## YPS in Pnma
DFT-HSE06 results
theoretical largest energy gap near the Fermi level: 0.906 eV
theoretical energy gap between occupied and unoccupied states: 0.906 eV

## Ba2CdAsBi in Cmc21
HSE12 results
theoretical largest energy gap near the Fermi level: 0.647 eV
theoretical energy gap between occupied and unoccupied states: 0.647 eV

## ordered Mg0.5Cd0.25Hg0.25Se in P1
DFT-HSE06 results
theoretical largest energy gap near the Fermi level: 1.856 eV
theoretical energy gap between occupied and unoccupied states: 1.856 eV

## SbAuF6 in P-1
HSE03 results
theoretical largest energy gap near the Fermi level: 2.894 eV
theoretical energy gap between occupied and unoccupied states: 2.894 eV

## K3TaSe2Po2 in Fmm2, hafnium at the tantalum position, 1 of 4 replaced
DFT-HSE06 results
theoretical largest energy gap near the Fermi level: 1.960 eV
theoretical energy gap between occupied and unoccupied states: 0.000 eV

## In3Ga5P8 in Pmm2, neutral In vacancy (site 2 of 2), 32-atom cell
MS-B86bl results
theoretical largest energy gap near the Fermi level: 1.214 eV
theoretical energy gap between occupied and unoccupied states: 0.000 eV

## ordered Cs0.5Rb0.5NaSe in P4mm, neutral sodium antisite on the rubidium site, 24-atom supercell
r²SCAN0 results
theoretical largest energy gap near the Fermi level: 3.676 eV
theoretical energy gap between occupied and unoccupied states: 3.676 eV

## Ga3Al3PSb5 in Pmm2, tin at the antimony position (site 4 of 5), 1 of 10 replaced
r²SCAN0 results
theoretical largest energy gap near the Fermi level: 0.550 eV
theoretical energy gap between occupied and unoccupied states: 0.000 eV

## CuInCl4 in I-4
AM05 results
theoretical largest energy gap near the Fermi level: 1.275 eV
theoretical energy gap between occupied and unoccupied states: 1.275 eV

## Ti2SnO6 in P-31m
MS1 results
theoretical largest energy gap near the Fermi level: 2.455 eV
theoretical energy gap between occupied and unoccupied states: 2.455 eV

## ZnAl2Se4 in I41/amd, tin at the aluminum position, 1 of 8 replaced
r²SCAN+D3(BJ) results
theoretical largest energy gap near the Fermi level: 0.784 eV
theoretical energy gap between occupied and unoccupied states: 0.000 eV
observed: undoped ZnAl2Se4 (I-4): band gap = 3.5 eV (single crystal, 298 K)

## Zr2Pt2GaBi in I-42d, thallium at the gallium position, 1 of 4 replaced
RS-DDH results
theoretical largest energy gap near the Fermi level: 1.085 eV
theoretical energy gap between occupied and unoccupied states: 1.085 eV